When Zr5Rh4Cu (P4/mmm) is calculated with PET-OMAD-S (machine-learned potential), the lowest zone-center optical phonon frequency (negative if imaginary) is 40.99 cm⁻¹.
When a neutral missing Sb atom (next to 3 Al and 1 Ga) in AlGa3P2Sb2 (P3m1, trigonal) (32-atom supercell, elemental reference states) is calculated with DFT (PBEsol), the formation energy E_f is 2.35 eV.
We ran DFT (r2SCAN) on the (010) surface of HfNbTi2C4 (Cm) (7.8 Å film) and found that its work function φ is 3.79 eV.
When Ga-site Sn in a sheet of GaRhSe3 (1 of 4 replaced) is calculated with r2SCAN+D3(BJ), the calculated largest energy gap near the Fermi level is 0.407 eV and the calculated E_gap (HOMO-LUMO) is 0.000 eV.